Simulation summary

At the r2SCAN+rVV10 level, regular In-O bond near the a-Al$_{2}$O$_{3}$/a-InGaZn$_{4}$O$_{7}$ interface (2.0 Å into the amorphous InGaZn4O7 from interface 2, total charge 0, reaction: In-O + H2O → In-OH + H-O) (remark: one path at one site in one model; more than one step, with one saddle converged; not checked against measurements) shows a forward activation energy of 0.69 eV and a barrier height for the reverse reaction of 0.49 eV.

At the HISS level, Si DB with Si_2O backbonding near the SiO$_{2}$/Si(001) interface (1.2 Å into the Si from interface 1, total charge 0, reaction: Si-H + HF → Si-F + H2) (remark: one path at one site in one model; the reactants have a lower arrangement; not checked against measurements) shows a forward activation energy of 1.13 eV and an E$_{FS}$ − E$_{IS}$ of -1.30 eV.

At the r2SCAN+rVV10 level, a regular Si-O bond near the interface of HfO2/SiO2 on Si0.75Ge0.25(001) strained to Si (0.5 Å into the amorphous SiO2 from interface 1, the upper (001) face of Si0.75Ge0.25 against SiO2, total charge 0, reaction: Si-O + NH3 → Si-NH2 + H-O) (remark: one path at one site in one model; not checked against measurements) shows a forward activation energy of 3.11 eV.

At the RPBE level, an O dangling bond (backed by one Si) near the interface of SiO2 on Si0.75Ge0.25(001) strained to Si (5.3 Å into the amorphous SiO2 from interface 1, total charge 0, reaction: O-H + H′2 → O-H′ + HH′) (remark: one path at one site in one model; the reactants have a lower arrangement; the same calculation in HSE06 missed its lab check) shows a forward activation energy of 2.60 eV.

According to HSE06, a regular O atom near the interface of amorphous Al2O3 on β-Ga2O3(-201) (1.9 Å into the amorphous Al2O3 from interface 2, total charge +1, reaction: O-H → H on another O, sought towards the channel's middle) (remark: one path at one site in one model; an end point may not be fully relaxed; not checked against measurements) has a forward activation energy of 0.15 eV, a barrier height for the reverse reaction of 0.09 eV and an E$_{FS}$ − E$_{IS}$ of 0.06 eV.

At the HISS level, a Si dangling bond (backed by three N) near the interface of Si3N4 on the polar faces of GaN (5.1 Å into the amorphous Si3N4 from interface 2, the N face, (000-1), of GaN against Si3N4, total charge 0, reaction: Si-H → bare Si + H on a nearby anion) (remark: one path at one site in one model; more than one step, with one saddle converged; not checked against measurements) shows a forward activation energy of 2.32 eV and a barrier height for the reverse reaction of 0.73 eV.

At the HSE06 level, Si DB with Si_2O backbonding near the Al$_{2}$O$_{3}$/Si(001) interface (0.6 Å into the Si from interface 1, the upper (001) face of Si against Al2O3, total charge 0, reaction: Si-H + HF → Si-F + H2) (remark: one path at one site in one model; not checked against measurements) shows a forward activation energy of 1.70 eV, a barrier height for the reverse reaction of 1.44 eV and an E$_{FS}$ − E$_{IS}$ of 0.26 eV.

At the HSE06 level, a regular Si-O bond near the interface of monoclinic HfO2(001) on amorphous SiO2 (0.6 Å into the amorphous SiO2 from interface 1, total charge 0, reaction: Si-O + H2 → Si-H + H-O) (remark: one path at one site in one model; the bonds that change differ from those named; may include a change elsewhere in the stack; more than one step, with one saddle converged; not checked against measurements) shows a forward activation energy of 2.29 eV and a barrier height for the reverse reaction of 1.26 eV.

According to r2SCAN+rVV10, an N dangling bond bonded to two Si and one Ga, close to the interface of Si$_{3}$N$_{4}$ on polar Al$_{0.25}$Ga$_{0.75}$N faces (1.4 Å into the amorphous Si3N4 from interface 1, the metal face, (0001), of Al0.25Ga0.75N against Si3N4, total charge 0, reaction: N• + H2 → N-H + H) (remark: one path at one site in one model; not checked against measurements) has a forward activation energy of 0.55 eV, a barrier height for the reverse reaction of 0.40 eV and an E$_{FS}$ − E$_{IS}$ of 0.15 eV.

According to HISS, a regular As-As bond near the interface of Al2O3 on As-terminated In0.5Ga0.5As(001) (1.2 Å into the In0.5Ga0.5As from interface 2, the lower As-terminated (001) face of In0.5Ga0.5As against Al2O3, total charge 0, reaction: As-As + H2 → As-H + H-As) (remark: one path at one site in one model; a higher saddle may be missing; more than one step, with one saddle converged; not checked against measurements) has a forward activation energy of 0.76 eV and a barrier height for the reverse reaction of 0.99 eV.

According to r2SCAN, a Si dangling bond (backed by three Si) near the interface of HfO2/SiO2 on Si(001) (0.6 Å into the Si from interface 4, the lower (001) face of Si against SiO2, total charge 0, reaction: Si• + H2O → Si-OH + H) (remark: one path at one site in one model; the released atom ends up bonded, not free; not checked against measurements) has a forward activation energy of 1.13 eV, a barrier height for the reverse reaction of 0.88 eV and an E$_{FS}$ − E$_{IS}$ of 0.25 eV.

According to HISS, oxygen vacancy near the a-Al$_{2}$O$_{3}$/a-InGaZnO$_{4}$ interface (2.0 Å into the amorphous Al2O3 from interface 2, total charge +1, reaction: H in the O vacancy → the vacancy + H on a nearby anion) (remark: one path at one site in one model; an end point may not be fully relaxed; not checked against measurements) has a forward activation energy of 2.93 eV, a barrier height for the reverse reaction of 0.63 eV and an E$_{FS}$ − E$_{IS}$ of 2.30 eV.

At the r2SCAN level, a Si dangling bond with two C back-bonds and one N back-bond near the nitridated SiO$_{2}$/4H-SiC(11$\bar{2}$0) interface (0.6 Å into the 4H-SiC from interface 1, total charge 0, reaction: Si• + HCl → Si-Cl + H) (remark: one path at one site in one model; the start is hardly a minimum; the reactants have a lower arrangement; not checked against measurements) shows a forward activation energy of 0.00 eV.

According to HSE06, oxygen vacancy near the a-HfO$_{2}$/a-InGaZnO$_{4}$ interface (0.8 Å into the amorphous InGaZnO4 from interface 1, total charge +1, reaction: H in the O vacancy → the vacancy + H on a nearby anion) (remark: one path at one site in one model; may include a change elsewhere in the stack; not checked against measurements) has a forward activation energy of 0.89 eV, a barrier height for the reverse reaction of 1.09 eV and an E$_{FS}$ − E$_{IS}$ of -0.20 eV.

According to HSE06, an O vacancy near the interface of amorphous SiO2 on amorphous InGaZnO4 (model 2) (5.4 Å into the amorphous SiO2 from interface 1, total charge 0, reaction: Si-Si + H2O → Si-OH + H-Si) (remark: one path at one site in one model; may include a change elsewhere in the stack; not checked against measurements) has a forward activation energy of 2.47 eV, a barrier height for the reverse reaction of 2.45 eV and an E$_{FS}$ − E$_{IS}$ of 0.02 eV.

According to r2SCAN+rVV10, regular In-O bond near the a-HfO$_{2}$/a-InGaZn$_{4}$O$_{7}$ interface (0.7 Å into the amorphous InGaZn4O7 from interface 2, total charge 0, reaction: In-O + H2 → In-H + H-O) (remark: one path at one site in one model; not checked against measurements) has a forward activation energy of 1.45 eV, a barrier height for the reverse reaction of 1.29 eV and an E$_{FS}$ − E$_{IS}$ of 0.16 eV.